Computed values

a single Y adatom on Al(100); r2SCAN+rVV10; energy change upon incorporation by exchange with a surface atom -1.126 eV
one W atom adsorbed on two Cu monolayers grown pseudomorphically on Ru(0001); r2SCAN+rVV10 (remark: the adatom is metastable, as it's lower once it enters or rearranges the surface; it's partly embedded in the top layer; functionals disagree on its spin; the added element's arrangement is assumed); energy change upon incorporation by exchange with a surface atom -1.466 eV
single In adatom on the Cu(100) surface; r2SCAN+rVV10; energy change upon incorporation by exchange with a surface atom 0.427 eV